Simulation summary

1. low-density amorphous InGaZnO4 (4.75 g/cm³), interstitial H (charge 0; as H on metal; nearest metals In at 2.3 Å, In at 2.5 Å, In at 2.6 Å, Ga at 2.7 Å and In at 2.8 Å): HSE06 (remark: not checked against measurements; a learned potential made the glass; the structure isn't a minimum in HSE06) −U/2 with U = E(q+1) + E(q−1) − 2E(q), positive if this form is never stable, counting only the hydride at -1 2.30 eV